Calculated properties

Within r²SCAN shifted to the HSE06 gap + SOC, tetragonal Ca4PbPo5 (#139) is found to have an α_dir(589 nm) of 20 per μm.